Simulation summary

gas-phase reaction TeHMe → TeMe + H | CCSD(T)//PBE0-D3(BJ) (remark: spin-orbit coupling is treated only roughly) | bond dissociation enthalpy (BDE) at 298 K: 268.5 kJ mol⁻¹
gas-phase reaction WBr5 → WBr4 + Br | ωB97M-V//PBE0-D3(BJ) (remark: spin-orbit coupling is treated only roughly) | bond dissociation enthalpy (BDE) at 298 K: 171.1 kJ mol⁻¹ | ΔGr at 298 K and 1 bar: 131 kJ mol⁻¹ | ΔGr at 500 K and 1 bar: 105 kJ mol⁻¹ | ΔGr at 700 K and 1 bar: 79 kJ mol⁻¹
gas-phase reaction NBr2 → NBr + Br | ωB97M-V//PBE0-D3(BJ) (remark: not checked against measurements) | bond dissociation enthalpy (BDE) at 298 K: 144.9 kJ mol⁻¹ | ΔGr at 298 K and 1 bar: 110 kJ mol⁻¹ | ΔGr at 500 K and 1 bar: 87 kJ mol⁻¹ | ΔGr at 700 K and 1 bar: 63 kJ mol⁻¹
gas-phase reaction CuCl(PF3) → CuCl + PF3 | ωB97M-V//PBE0-D3(BJ) (remark: this method missed its lab check; unsure, as CCSD(T) disagrees) | bond dissociation enthalpy (BDE) at 298 K: 139.5 kJ mol⁻¹ | ΔGr at 298 K and 1 bar: 94 kJ mol⁻¹ | ΔGr at 500 K and 1 bar: 62 kJ mol⁻¹ | ΔGr at 700 K and 1 bar: 31 kJ mol⁻¹
gas-phase reaction SiH3(OiPr) → SiH2(OiPr) + H | CCSD(T)//PBE0-D3(BJ) | bond dissociation enthalpy (BDE) at 298 K: 386.4 kJ mol⁻¹
gas-phase reaction V(OSiMe3)4 → V(OSiMe3)3 + OSiMe3 | PBE0-D3(BJ) (remark: not checked against measurements) | bond dissociation enthalpy (BDE) at 298 K: 396.2 kJ mol⁻¹ | entropy of reaction, ΔS_rxn (T = 298 K, P = 1 bar): 224 J/(mol K)
gas-phase reaction Ga(NHtBu)3 → Ga(NHtBu)2 + NHtBu | CCSD(T)//PBE0-D3(BJ) (remark: not checked against measurements) | bond dissociation enthalpy (BDE) at 298 K: 351.0 kJ mol⁻¹
gas-phase reaction W(PF3)6 → W(PF3)5 + PF3 | ωB97M(2)//PBE0-D3(BJ) (remark: this method missed its lab check) | bond dissociation enthalpy (BDE) at 298 K: 216.9 kJ mol⁻¹
gas-phase reaction Li(tfac) → Li + tfac, tfac: trifluoroacetylacetonato | ωB97M-V//PBE0-D3(BJ) (remark: not checked against measurements) | bond dissociation enthalpy (BDE) at 298 K: 505.2 kJ mol⁻¹ | ΔGr at 298 K and 1 bar: 465 kJ mol⁻¹ | ΔGr at 500 K and 1 bar: 437 kJ mol⁻¹ | ΔGr at 700 K and 1 bar: 409 kJ mol⁻¹
gas-phase reaction SnCl2(PMe3) → SnCl2 + PMe3 | ωB97M-V//PBE0-D3(BJ) (remark: not checked against measurements) | bond dissociation enthalpy (BDE) at 298 K: 102.8 kJ mol⁻¹ | ΔGr at 298 K and 1 bar: 57 kJ mol⁻¹ | ΔGr at 500 K and 1 bar: 23 kJ mol⁻¹ | ΔGr at 700 K and 1 bar: -9 kJ mol⁻¹
gas-phase reaction Ti(NiPr2)4 → Ti(NiPr2)3 + NiPr2 | ωB97M-V//PBE0-D3(BJ) (remark: not checked against measurements) | bond dissociation enthalpy (BDE) at 298 K: 231.8 kJ mol⁻¹ | ΔGr at 298 K and 1 bar: 151 kJ mol⁻¹ | ΔGr at 500 K and 1 bar: 99 kJ mol⁻¹ | ΔGr at 700 K and 1 bar: 48 kJ mol⁻¹
gas-phase reaction Sr(C5Me5)2 → Sr(C5Me5) + C5Me5 | ωB97M-V//PBE0-D3(BJ) (remark: not checked against measurements) | bond dissociation enthalpy (BDE) at 298 K: 333.1 kJ mol⁻¹ | ΔGr at 298 K and 1 bar: 276 kJ mol⁻¹ | ΔGr at 500 K and 1 bar: 234 kJ mol⁻¹ | ΔGr at 700 K and 1 bar: 193 kJ mol⁻¹
gas-phase reaction WF3(OH)3 → WF2(OH)3 + F | r²SCAN-D4//PBE0-D3(BJ) | bond dissociation enthalpy (BDE) at 298 K: 488.9 kJ mol⁻¹
gas-phase reaction SbCl2(NEt2) → SbCl2 + NEt2 | CCSD(T)//PBE0-D3(BJ) (remark: not checked against measurements) | bond dissociation enthalpy (BDE) at 298 K: 238.9 kJ mol⁻¹
gas-phase reaction Ti(NMe2)3(Me-amd) → Ti(NMe2)2(Me-amd) + NMe2, Me-amd: N,N'-dimethylacetamidinato | ωB97M(2)//PBE0-D3(BJ) (remark: not checked against measurements) | bond dissociation enthalpy (BDE) at 298 K: 285.6 kJ mol⁻¹
gas-phase reaction Ni(CO)3(NCMe) → Ni(CO)3 + MeCN, NCMe: acetonitrile | CCSD(T)//PBE0-D3(BJ) | bond dissociation enthalpy (BDE) at 298 K: 74.6 kJ mol⁻¹